Simulation summary

| formula | space group | theory | 589 nm reflectivity [%] | refractive index at 589 nm | imaginary part of the refractive index at 589 nm | refractive index at 193 nm | imaginary part of the refractive index at 193 nm |
|---|---|---|---|---|---|---|---|
| SnSi3C | Cm | PBEsol | 49.41 | 3.924 | 2.603 | 1.217 | 2.474 |
| BaSrOsRhO6 | R3 | r2SCAN | 40.24 | 2.222 | 2.119 | 1.585 | 0.900 |